First-principles data

Q: What does HSE06 hybrid DFT give for NbNi2Al in P63/mmc (remark: doubtful: it includes the strain energy of another functional's geometry)?
A: The E_form is -0.46 eV/atom.